Calculated properties

the reaction Mo(CH2CHCH2)3(CH2CHCH)* → Mo(CH2CHCH2)3* + CH2CHCH* on Mo(110) | harmonic transition-state theory on r²SCAN+rVV10//rev-vdW-DF2 (remark: the same calculation in rev-vdW-DF2 missed its lab check on barriers; the barrier may be far too high, as the path may not begin at the reactant's lowest pose; only an estimate, as no saddle converged) | log10 k$_{fwd}$ (s⁻¹) at 200 °C: -3.2 | log10 k$_{fwd}$ (s⁻¹) at 300 °C: 0.0 | log10 k$_{fwd}$ (s⁻¹) at 400 °C: 2.2 | log10 k$_{b}$ (s⁻¹ per site, unit coverages) at 300 °C: -4.2
reaction Ru(MeCp)2* → Ru(cyclo[C(CH2)CHCHCHCH])(MeCp)* + H* on Ru(0001) | harmonic transition-state theory on rev-vdW-DF2 (remark: this method missed its lab check on barriers) | log10 k$_{fwd}$ (s⁻¹) at 200 °C: 9.8 | log10 k$_{fwd}$ (s⁻¹) at 300 °C: 10.5 | log10 k$_{fwd}$ (s⁻¹) at 400 °C: 10.9 | log10 k$_{b}$ (s⁻¹ per site, unit coverages) at 300 °C: -7.2 | log10 of the reactive sticking coefficient at 300 °C: 0.0
CH$_{3}$C(CH)O* dissociation to CH$_{3}$C(C)O* + H* at the (111) surface of rhodium | harmonic transition-state theory on optB88-vdW//rev-vdW-DF2 (remark: the same calculation in rev-vdW-DF2 missed its lab check on barriers) | log10 k$_{fwd}$ (s⁻¹) at 200 °C: 7.2 | log10 k$_{fwd}$ (s⁻¹) at 300 °C: 8.2 | log10 k$_{fwd}$ (s⁻¹) at 400 °C: 9.0 | log10 k$_{b}$ (s⁻¹ per site, unit coverages) at 300 °C: 8.3
CCHCC* dissociation into CCHC* and C* on Ir(211) | harmonic transition-state theory on r²SCAN+rVV10//rev-vdW-DF2 (remark: the same calculation in rev-vdW-DF2 missed its lab check on barriers) | log10 k$_{fwd}$ (s⁻¹) at 200 °C: -3.0 | log10 k$_{fwd}$ (s⁻¹) at 300 °C: -0.2 | log10 k$_{fwd}$ (s⁻¹) at 400 °C: 1.8 | log10 k$_{b}$ (s⁻¹ per site, unit coverages) at 300 °C: -4.8